Calculated properties

When the reaction [C6H6N]* + Hf(OiPr)4 → OiPr* + [C6H6N]Hf(OiPr)3 (Hf(OiPr)4 = tetraisopropoxohafnium) at a full inhibitor layer of aniline (bound by aniline + OH* → C6H6N* + H2O; 4.2 per nm²), less one molecule per cell, on a-HfO2 with a surface OH coverage of 6.7 per nm² (lateral cell area: 1.19 nm²) is calculated with rev-vdW-DF2//r2SCAN+rVV10 (remark: not checked against measurements; in the adsorbed product the ligand only bridges to the surface; one patch of a glass that a learned potential made), the reaction energy (from the separated reactants to the adsorbed products) is -0.40 eV. When the reaction Mo(CO)3(cht·H)* + H2 → MoH(CO)3(cht·H)* + H* (with that H on an atom that held the fragment) on methylated amorphous SiO2 (a model of SiOCH), with 2.8 Si-CH3 and 1.4 OH per nm², carrying the product of O-H* + Mo(cht)(CO)3 → O-Mo(CO)3(cht·H)* (lateral cell area: 1.45 nm²) is calculated with rev-vdW-DF2//r2SCAN+rVV10 (remark: not checked against measurements; a product has no bond to the surface, and might desorb; one patch of a glass that a learned potential made; other bonds change too; the precursor's own reaction is doubtful; the slab may have a lower form), the reaction energy (from the separated reactants to the adsorbed products) is 0.21 eV. We ran r2SCAN+rVV10 on the reaction NiCp2 → C10H9Ni* + H* (by C-H scission, with the H going to the surface's N; NiCp2 = bis(cyclopentadienyl)nickel) on clean (100) surface of TiN (lateral cell area: 1.16 nm²) (remark: not checked against measurements) and found that its reaction energy (from the separated reactants to the adsorbed products) is -1.13 eV. We ran RPBE//r2SCAN+rVV10 on the reaction C3H7O* → C3H7* + O* at a full inhibitor layer of isopropanol (bound by iPrOH → C3H7O* + ½ H2; 3.4 per nm²) on clean (111) facet of Cu (lateral cell area: 1.48 nm²) (remark: r2SCAN+rVV10 missed its lab check on layers' densities and losses; the products may lie far above their lowest places) and found that its reaction energy (to the adsorbed products) is 1.63 eV.